Computed values

* tetragonal calcium lanthanum yttrium telluride (CaLaY2Te4) (P4/mmm), wavelength: 555, thickness: 200: PBEsol, for the best-conducting or the mean polarisation (remark: above a zero of ε1 at 1.67 eV that is too damped to count) lowest plasmon energy ħω_p (highest-conductivity or averaged polarization) 14.88 eV
* trigonal gold gallium aluminum nitride (Au10Ga2Al33N35) (P3m1): r2SCAN, for the best-conducting or the mean polarisation lowest plasmon energy ħω_p (highest-conductivity or averaged polarization) 1.60 eV
* monoclinic titanium nitride (Ti5N2) (C2/c): r2SCAN, for the best-conducting or the mean polarisation (remark: above a zero of ε1 at 0.30 eV that is too damped to count) lowest plasmon energy ħω_p (highest-conductivity or averaged polarization) 14.04 eV
* cubic lanthanum bismuth selenide (La4BiSe3) (Pm-3m): r2SCAN+rVV10, for the best-conducting or the mean polarisation lowest plasmon energy ħω_p (highest-conductivity or averaged polarization) 1.64 eV
* tetragonal YSiS (P4/nmm): r2SCAN, for the best-conducting or the mean polarisation (remark: above a zero of ε1 at 1.63 eV that is too damped to count) lowest plasmon energy ħω_p (highest-conductivity or averaged polarization) 17.68 eV
* orthorhombic Tb3PS2 (Immm): r2SCAN, for the best-conducting or the mean polarisation lowest plasmon energy ħω_p (highest-conductivity or averaged polarization) 2.19 eV
* triclinic Bi2Hg4TaO4F4 (P-1), wavelength: 633, thickness: 10: r2SCAN+rVV10, for the best-conducting or the mean polarisation lowest plasmon energy ħω_p (highest-conductivity or averaged polarization) 3.20 eV
* ZnIn2Mo3N6 (R3m): r2SCAN+rVV10, for the best-conducting or the mean polarisation (remark: above a zero of ε1 at 1.20 eV that is too damped to count) lowest plasmon energy ħω_p (highest-conductivity or averaged polarization) 13.05 eV